crystal & symmetry & system & method & remark & result \\
\hline
Ru2NiAl2 & I4mm & +2.4% uniaxial strain along [001] & LAK & - & N(E) within ~0.2 eV of EF 0.919 states/eV per atom \\
monoclinic RbKS5 & Cm, monoclinic & at the lattice parameters of RbKSe5 & DFT-HSE06 & - & calculated minimum direct band gap 2.218 eV; hole effective mass (harmonic mean over directions) 0.998 m0 \\
Ba2InSbO6 & P4/mmm & - & MACE-MPA-0 (machine-learned potential) & - & compression modulus 110 GPa \\
tetragonal In2GaAs3 & I4/mmm, tetragonal & - & DFT-PBEsol & - & ΔHf -0.03 eV/atom \\
monoclinic PbHg4S3Se2 & C2/m, monoclinic & - & PET-OMAD-S (machine-learned potential) & without LO-TO splitting & highest optical phonon frequency at Γ 216 cm⁻¹ \\
Ba2SnTiO6 & Fm-3m & -4.5% uniaxial strain along [110] & DFT-r2SCAN & - & strain energy Es 25.45 meV atom⁻¹; uniaxial normal stress (compression negative) -13.45 GPa \\
YScInN3 & Imm2 & - & DFT-PBEsol & - & lattice parameter a 3.310 Å; cell parameter along the b axis 4.694 Å; c-axis length 9.823 Å; ρ 6.325 g/cc; mean nearest-neighbor separation 2.286 Å; smallest first-neighbour distance of scandium 2.245 Å \\
monoclinic MgHgZn8Se6Te4 & C2, monoclinic & - & DFT-HSE06 & - & ΔHf -0.74 eV/atom \\
Zr4RuAlC2 & P-6m2 & at 4 GPa & DFT (LDA) & - & N(E) within ~0.2 eV of EF 0.613 states/eV per atom \\
tetragonal WCr2PtP & P4/mmm, tetragonal & - & DFT-HSE06 & - & magnetization M 0.09 μ_B/atom \\
hexagonal ScTa5 & P-62m, hexagonal & at p = 1 GPa & DFT-PBEsol & - & calculated bandgap energy 0.00 eV \\
monoclinic Cu2CaSiSSe3 & Cm, monoclinic & - & DFT-PBEsol & - & calculated minimum direct band gap 1.390 eV \\
tetragonal Fe7Co & I4/mmm, tetragonal & - & DFT-PBEsol & - & N(E) within ~0.2 eV of EF 0.864 states/eV per atom; near-EF spin polarization 32.69 %; maximum spin magnetic moment on a single atom 2.354 μB; magnetocrystalline anisotropy per atom (positive favours an easy axis over an easy plane) -0.005 meV atom⁻¹; magneto-crystalline anisotropy energy (MAE) per volume (positive values favour an easy axis) -0.078 MJ/m³; orbital moment of the most magnetic element 0.047 μB \\
rhombohedral GeBr3 & R-3, rhombohedral & - & r2SCANh & - & calculated bandgap energy 3.81 eV \\
MoWTl2O8 & Immm & - & DFT-r2SCAN & - & lattice parameter a 6.241 Å; cell parameter along the b axis 7.062 Å; c-axis length 7.184 Å; ρ 8.564 g/cc; mean nearest-neighbor separation 1.971 Å \\
cubic Bi2Sn2O7 & - & ε_[110] = -2%, uniaxial & DFT-r2SCAN & - & cell volume per atom 13.6 Å^3/atom \\
monoclinic Al2Ti2O7 & C2/c, monoclinic & at p = 6 GPa & DFT-r2SCAN & - & longest O bond length in the first coordination shell 1.970 Å; ΔV/V0 -5.003 % \\
tetragonal Ni2B & I4/mcm, tetragonal & - & DFT-r2SCAN & - & N(E) within ~0.2 eV of EF 0.580 states/eV per atom \\
rhombohedral YIn5AlN7 & R3m, rhombohedral & -1% equibiaxial strain in (0001) & evGW0@r2SCAN & - & calculated minimum direct band gap 1.408 eV \\
orthorhombic Au2Cu3NiIn2 & Amm2, orthorhombic & - & r2SCAN+rVV10 & - & cell volume per atom 15.0 Å^3/atom \\
rhombohedral Nb2RuCo3 & R-3m, rhombohedral & +1.5% equibiaxial strain in (0001) & DFT-r2SCAN & - & εzz (z normal to the (0001) plane) -1.286 % \\
Pb2CuInO3S & P4/nmm & - & DFT-HSE06 & - & calculated bandgap energy 1.12 eV \\
triclinic C2H6N10S2 & P-1, triclinic & -0.5% equibiaxial strain in (001) & rVV10 & - & strain energy Es 0.089 meV atom⁻¹; average in-plane normal stress (+ tensile, − compressive) -0.238 GPa \\
tetragonal Ta5WFe4 & P4/mmm, tetragonal & at p = 3 GPa & r2SCAN+rVV10 & - & cell volume per atom 14.6 Å^3/atom \\